DFT results

With PET-OMat-S (machine-learned potential), we obtain for the (11-20) surface of Mg2HgZn2Te5 [R3m] (4.5 Å film) a surface energy σ of 0.2 J/m^2.